DFT results

[DFT (PBEsol)] B at the Σ5 (210)[001] symmetric tilt grain boundary in fcc Ir, 1.21 solute atoms per nm² (remark: the same calculation in r2SCAN missed its lab check): min. E_seg, E(most stable segregation site) − E(most stable site in bulk Ir) = -1.90 eV